{"formula": "HfPd5Si", "sg": "P4/mmm", "xc": "r2SCAN", "maximum phonon frequency [1/cm]": 364, "⟨ω_ph⟩ [1/cm]": 169, "Debye temperature θ_D from the average phonon frequency [K]": 325, "maximum phonon gap width Δω_max [1/cm]": 82, "vibrational energy at 0 K [meV/atom]": 31.5, "specific heat capacity at constant volume c_V (T = 298 K) [J/g·K]": 0.222}
{"formula": "Ba6Ni5O15", "sg": "#155", "xc": "r²SCAN+U", "remark": "without LO-TO splitting", "top zone-centre optical mode [1/cm]": 653}
{"formula": "Al5P3S3", "sg": "Pmm2", "case": "at 300 K", "xc": "r2SCAN", "median group velocity of heat-carrying phonons along the direction of lowest thermal conductivity [km s⁻¹]": 2.1, "κ-weighted median phonon lifetime for transport along the least conductive direction [ps]": 55}
{"formula": "Mg3BN3", "sg": "#123", "xc": "r2SCAN", "mass-specific heat capacity at room temperature [J/g·K]": 0.993}
{"formula": "Ca3Al2Si2", "sg": "#71", "xc": "r2SCAN", "temperature coefficient of resistivity at room temperature [% per K]": 0.38, "resistivity ρ at T = 77 K [micro-ohm cm]": 5.5, "resistivity of a 8 nm nanowire along the most favorable of the three axes at room temperature [micro-ohm cm]": 45, "current-weighted electron mean free path at room temperature [nm]": 9.6, "transport relaxation time τ_tr (Drude model, 300 K) [fs]": 17, "electron thermal conductivity k_e at room temperature (WF law) [W/mK]": 18}
{"formula": "Sr2GdSbO6", "sg": "P21/c", "case": "at 600 K", "xc": "r2SCAN", "50% thermal conductivity accumulation frequency [1/cm]": 56, "90% thermal conductivity accumulation frequency [1/cm]": 196}
{"formula": "LiMnFeF6", "sg": "P321", "xc": "r²SCAN+U", "Li phonon band center [1/cm]": 312, "Mn phonon band center [1/cm]": 199, "Fe phonon band center [1/cm]": 278, "F phonon band center [1/cm]": 287}
{"formula": "GdVO3", "sg": "Pnma", "xc": "r²SCAN+U", "mean CLTE (1000 K) [ppm/°C]": 8.8, "mean CLTE (1300 K) [ppm/°C]": 8.9}
{"formula": "MgCd2Te3", "sg": "#9", "case": "conduction-band electrons", "xc": "HSE06 + spin-orbit coupling", "thermopower at 900 K for a doping level of 1e+18 cm⁻³ [μV K⁻¹]": -387, "thermopower at 900 K for a doping level of 1e+19 cm⁻³ [μV K⁻¹]": -200, "thermopower at 900 K for a doping level of 1e+20 cm⁻³ [μV K⁻¹]": -71}
{"formula": "La4Ti3O12", "sg": "#148", "case": "conduction-band electrons", "xc": "HSE06 + spin-orbit coupling", "thermopower at room temperature for a doping level of 1e+18 cm⁻³ [μV K⁻¹]": -712, "thermopower at room temperature for a doping level of 1e+19 cm⁻³ [μV K⁻¹]": -515, "thermopower at room temperature for a doping level of 1e+20 cm⁻³ [μV K⁻¹]": -327, "thermopower at room temperature for a doping level of 1e+21 cm⁻³ [μV K⁻¹]": -175}
{"formula": "BaSrAs2", "sg": "#189", "xc": "r²SCAN+rVV10", "heat of formation [eV per atom]": -1.3}
{"formula": "Ag3Mg4F12", "sg": "#204", "xc": "r2SCAN", "root-mean-square displacement of Ag along one axis at 298 K [Å]": 0.107, "root-mean-square displacement of Mg along one axis at 298 K [Å]": 0.081, "root-mean-square displacement of F along one axis at 298 K [Å]": 0.111}
{"formula": "InGa3Sb4", "sg": "#215", "case": "conduction-band electrons", "xc": "r²SCAN + spin-orbit coupling", "remark": "The undoped crystal's own electrons and holes change the coefficient by 10 μV/K or more up to 10¹⁸ per cm³ at 600 K and up to 10¹⁹ at 900 K, and the second set's often at heavier doping and lower temperature too. Those values hang on the gap, and on giving electrons and holes the same relaxation time. r2SCAN can close a real gap", "(PF/τ)_max (300 K) [×10¹⁰ W/(m K² s)]": 8.3, "(PF/τ)_max (600 K) [×10¹⁰ W/(m K² s)]": 28, "(PF/τ)_max (900 K) [×10¹⁰ W/(m K² s)]": 53}
{"formula": "RbSc(SeO3)2", "sg": "#186", "case": "conduction-band electrons", "xc": "r²SCAN + spin-orbit coupling", "(PF/τ)_max (300 K) [×10¹⁰ W/(m K² s)]": 30, "(PF/τ)_max (600 K) [×10¹⁰ W/(m K² s)]": 39, "(PF/τ)_max (900 K) [×10¹⁰ W/(m K² s)]": 38}
{"formula": "Zr5Te4", "sg": "#87", "case": "Te 3d5/2 XPS peak", "xc": "HSE06", "E_B referred to the Fermi level [eV]": 570.15}
{"formula": "AuCdSb", "sg": "F-43m", "case": "holes", "xc": "r²SCAN + spin-orbit coupling", "remark": "The undoped crystal's own electrons and holes change the coefficient by 10 μV/K or more up to 10²¹ per cm³ at 300 K, up to 10²¹ at 600 K and up to 10²¹ at 900 K, and the second set's often at heavier doping and lower temperature too. Those values hang on the overlap, and on giving electrons and holes the same relaxation time. r2SCAN can close a real gap. HSE06 gives these bands no gap", "(PF/τ)_max (300 K) [×10¹⁰ W/(m K² s)]": 0.27, "(PF/τ)_max (600 K) [×10¹⁰ W/(m K² s)]": 0.86, "(PF/τ)_max (900 K) [×10¹⁰ W/(m K² s)]": 1.3}
{"formula": "Ag2Sc2HfS6", "sg": "#162", "xc": "r²SCAN + spin-orbit coupling", "remark": "The undoped crystal's own electrons and holes change the coefficient by 10 μV/K or more up to 10¹⁸ per cm³ at 900 K, and the second set's often at heavier doping and lower temperature too. Those values hang on the gap, and on giving electrons and holes the same relaxation time. r2SCAN usually makes a gap too narrow. HSE06 gives these bands a gap of 1.82 eV", "conductivity-to-relaxation-time ratio (undoped, a direction, 600 K) [×10¹⁸ per Ω m s]": 8.9e-05, "conductivity-to-relaxation-time ratio (undoped, a direction, 900 K) [×10¹⁸ per Ω m s]": 0.0092, "intrinsic c-axis conductivity per unit relaxation time (σ_c/τ) at T = 600 K [×10¹⁸ per Ω m s]": 0.00011, "intrinsic c-axis conductivity per unit relaxation time (σ_c/τ) at T = 900 K [×10¹⁸ per Ω m s]": 0.011}
{"formula": "WAlB", "sg": "Cmcm", "case": "holes", "xc": "HSE06 + spin-orbit coupling", "thermopower at 600 K for a doping level of 1e+18 cm⁻³ [μV K⁻¹]": -24, "thermopower at 600 K for a doping level of 1e+19 cm⁻³ [μV K⁻¹]": -24, "thermopower at 600 K for a doping level of 1e+20 cm⁻³ [μV K⁻¹]": -24, "thermopower at 600 K for a doping level of 1e+21 cm⁻³ [μV K⁻¹]": -15}
{"formula": "TlBiS2", "sg": "#166", "xc": "r²SCAN+rVV10", "root-mean-square displacement of Tl along one axis at 0 K [Å]": 0.045, "root-mean-square displacement of Bi along one axis at 0 K [Å]": 0.037, "root-mean-square displacement of S along one axis at 0 K [Å]": 0.058}
{"formula": "Ge5TeSe4", "sg": "#12", "case": "conduction-band electrons", "xc": "HSE06 + spin-orbit coupling", "(PF/τ)_max (300 K) [×10¹⁰ W/(m K² s)]": 31, "(PF/τ)_max (600 K) [×10¹⁰ W/(m K² s)]": 100, "(PF/τ)_max (900 K) [×10¹⁰ W/(m K² s)]": 180}
{"formula": "MgCdTe2", "sg": "#6", "xc": "r²SCAN+rVV10", "heat of formation [eV per atom]": -0.7}
{"formula": "LuCuS2", "sg": "Pnma", "xc": "r2SCAN", "Lu phonon band center [1/cm]": 101, "Cu phonon band center [1/cm]": 103, "S phonon band center [1/cm]": 253}
{"formula": "ZrCoSn", "sg": "P-62m", "xc": "r2SCAN", "Zr phonon band center [1/cm]": 158, "Co phonon band center [1/cm]": 183, "Sn phonon band center [1/cm]": 150}
{"formula": "Sr5NbN5", "sg": "#57", "xc": "r2SCAN", "root-mean-square displacement of Sr along one axis at 0 K [Å]": 0.041, "root-mean-square displacement of Nb along one axis at 0 K [Å]": 0.033, "root-mean-square displacement of N along one axis at 0 K [Å]": 0.063}
{"formula": "ZnPdScO4", "sg": "#15", "xc": "r2SCAN", "Sc a-axis RMS displacement at 298 K [Å]": 0.071, "rms displacement u_rms of Sc along [010] at T = 298 K [Å]": 0.076, "root mean square atomic displacement (Sc, ∥ c, 298 K) [Å]": 0.079, "O a-axis RMS displacement at 298 K [Å]": 0.075, "rms displacement u_rms of O along [010] at T = 298 K [Å]": 0.076, "root mean square atomic displacement (O, ∥ c, 298 K) [Å]": 0.077}
{"formula": "SrCa2BN3", "sg": "#123", "xc": "r2SCAN", "electronic contribution to the dielectric constant": 4.94, "ionic permittivity": 11.0, "n": 2.22, "birefringence δ": 0.374, "normal-incidence reflectance below the band gap": 0.144, "electronic polarizability volume [Å³ per formula unit]": 15.0}
{"formula": "Ba2Bi2O7", "sg": "#74", "case": "mobile holes (h⁺)", "xc": "r²SCAN + spin-orbit coupling", "remark": "The undoped crystal's own electrons and holes change the coefficient by 10 μV/K or more up to 10¹⁸ per cm³ at 600 K and up to 10²⁰ at 900 K, and the second set's often at heavier doping and lower temperature too. Those values, of which some even have their sign reversed, hang on the gap, and on giving electrons and holes the same relaxation time. r2SCAN usually makes a gap too narrow. HSE06 gives these bands a gap of 1.47 eV", "(PF/τ)_max (300 K) [×10¹⁰ W/(m K² s)]": 15, "(PF/τ)_max (600 K) [×10¹⁰ W/(m K² s)]": 21, "(PF/τ)_max (900 K) [×10¹⁰ W/(m K² s)]": 22}
{"formula": "YRhTe", "sg": "#216", "xc": "r²SCAN + spin-orbit coupling", "remark": "The undoped crystal's own electrons and holes change the coefficient by 10 μV/K or more up to 10¹⁹ per cm³ at 900 K, and the second set's often at heavier doping and lower temperature too. Those values hang on the gap, and on giving electrons and holes the same relaxation time. r2SCAN usually makes a gap too narrow. HSE06 gives these bands a gap of 0.79 eV", "intrinsic Seebeck coefficient at room temperature with DOS scattering [μV K⁻¹]": -414, "intrinsic Seebeck coefficient at 600 K with DOS scattering [μV K⁻¹]": -89, "intrinsic Seebeck coefficient at 900 K with DOS scattering [μV K⁻¹]": 32}
{"formula": "dolomite CaMg(CO3)2", "sg": "R-3", "xc": "r2SCAN", "specific heat capacity at constant volume c_V (T = 298 K) [J/g·K]": 0.832}
{"formula": "double perovskite Nd2MgTiO6", "xc": "r2SCAN", "mean onsite force constant of the neodymium atoms [N/m]": 209, "mean onsite force constant of the magnesium atoms [N/m]": 188, "mean onsite force constant of the titanium atoms [N/m]": 345, "mean onsite force constant of the oxygen atoms [N/m]": 183}
{"formula": "Zn(HSO4)2", "sg": "P21/c", "xc": "r2SCAN", "remark": "without LO-TO splitting", "top zone-centre optical mode [1/cm]": 3254}
{"formula": "Cu2BeGeS4", "sg": "#121", "xc": "r2SCAN", "remark": "without LO-TO splitting", "top zone-centre optical mode [1/cm]": 546}